First-principles data

TASK gives Pb4GeSe3Te2 [R3m] (on the lattice of Pb4SnSe3Te2) (remark: doubtful: the cells may differ in a second way, such as a distortion that only some of them made, so their differences needn't come from the stated change) a theoretical smallest direct gap of 1.244 eV.
LDA gives Ga4SiGeTe2 [I-4] a hole mass (harmonic mean over directions) of 0.096 m_e and an energy of mixing from Ga2SiTe and Ga2GeTe in the I-42d structure of 0.303 meV/atom.
sX-LDA predicts that Hf2N2S [Immm] (-3.6% uniaxial strain along [010]) has a theoretical smallest direct gap of 2.821 eV.
r2SCAN gives InNbSc [I4mm] a resistivity times mean free path, ρλ (in the basal plane) of 12.87 10⁻¹⁶ Ω m² and a resistivity times mean free path, ρλ (along c) of 96.32 10⁻¹⁶ Ω m².
PBEsol predicts that SnPtYLi [F-43m] has a hole mass (harmonic mean over directions) of 0.267 m_e, a shear modulus (Hill average) of 57.20 GPa, a Young's modulus (Hill average) of 145.3 GPa, an elastic constant C11 of 155.5 GPa and an elastic constant C12 of 79.96 GPa.
PET-OMAD-S (machine-learned potential) gives CdHgS2 [P3m1] a volume of 25.0 Å³ per atom.
PBEsol gives YZr2Ni2 [I4/mmm] (on the lattice of YTa2Ni2) a density of states within about 0.2 eV of the Fermi level of 1.257 states/eV per atom.
PBEsol gives Ti3Mo2Si2C7 [R3m] (-0.75% biaxial strain in the (0001) plane) an energy relative to the unstrained cell of 1.408 meV/atom and a mean in-plane stress, positive in tension of -2.369 GPa.
PBEsol predicts that Ca3GaN [Pm-3m] (remark: doubtful: two programs disagree under PBEsol) has an electron-phonon coupling constant λ of 0.364.
r2SCAN gives Al2Ti [Cmmm] a longest distance from Al to its first shell of neighbours of 2.884 Å.
LDA gives AlIn4As4Sb [R3m] a formation energy of -0.22 eV per atom.
r2SCAN+D3(BJ)-ATM gives Ag2AlF5 [Immm] a lowest optical phonon at the zone centre (negative if imaginary) of 79.90 cm⁻¹, a mean electronic relative permittivity of 2.650 and a long-wavelength refractive index (mean over directions) of 1.628.
PBEsol gives ZnCd5STe5 [P3m1] a shear modulus (Hill average) of 15.02 GPa, a Young's modulus (Hill average) of 40.48 GPa, an elastic constant C11 of 64.16 GPa, an elastic constant C12 of 35.23 GPa and an elastic constant C13 of 30.16 GPa.
PET-MAD-S 1.6 (machine-learned potential) gives calcium monophosphide (CaP) [P-6m2] a volume of 24.2 Å³ per atom.
LDA gives Ag2SrS2 [P-3m1] a lowest optical phonon at the zone centre (negative if imaginary) of 65.37 cm⁻¹.
vdW-DF-cx predicts that Zn3CuY3Si2 [P-62m] has a density of states within about 0.2 eV of the Fermi level of 0.291 states/eV per atom.